[optB88-vdW] Mg₄AlSn [P4/mmm, tetragonal], neutral Sn vacancy defect (VSn), supercell of 24 atoms: density of states within about 0.4 eV of the Fermi energy = 0.386 states/eV per atom
[r2SCAN] Ca₂Rh₃AlSi₄ [P4̄m2, tetragonal]: lattice parameter a = 4.036 Å, lattice parameter c = 10.40 Å